Calculated properties

A Zn atom (neighbours O at 1.85, 1.87 and 2.00 Å; nearest metal Ga at 3.04 Å; 2.22 Å from the defect) at an O vacancy (charge +2; the missing O was bonded to 1 In, 1 Ga and 2 Zn; nearest metals Zn at 2.2 Å, In at 2.5 Å, Ga at 2.7 Å, Zn at 3.0 Å and In at 3.5 Å) in amorphous InGaZnO₄ generated with a cooling rate of 3 K/ps was studied in HSE06 on r²SCAN geometries (remark: such values missed their lab check; a learned potential made the glass; includes a lasting rearrangement of the glass), where its quadrupole coupling C_Q of ⁶⁷Zn equals 51.3 MHz and its field-gradient asymmetry η equals 0.64.